When the (0001) surface of trigonal AgLu2NaO4 in P-3m1 (against: InP) is calculated with band alignment (HSE06, as a correction to r²SCAN+rVV10) (remark: about 2.9 eV less on a face of like energy), the HSE06 conduction band offset relative to InP for the most stable surface is 5.52 eV.